When chalcopyrite BeSiAs2 (temperature: 300, mass of: Be, mass: 28.1) is calculated with Boltzmann equation in r2SCAN+rVV10, with Be's mass set to 28.1, the directionally averaged κL at 300 K from the r2SCAN phonon BTE with one element's mass altered is 97.23 W/m·K, the largest eigenvalue of κ_lat (r2SCAN, phonon BTE, T = 300 K, one element's mass altered) is 97.95 W/m·K, the lattice thermal conductivity along the least conductive direction at 300 K (BTE, r2SCAN, one element's atomic mass modified) is 96.87 W/m·K, the ratio of κph along the most conductive direction to that along the least conductive at 300 K with one element assigned a different mass (Boltzmann transport, r²SCAN meta-GGA) is 1.01, the direction-averaged κL at 300 K without isotope scattering (r2SCAN phonon BTE, modified atomic mass for one element) is 97.67 W/m·K and the mean relative phonon linewidth at 300 K (BTE, r2SCAN, one element's mass changed) is 0.30 %.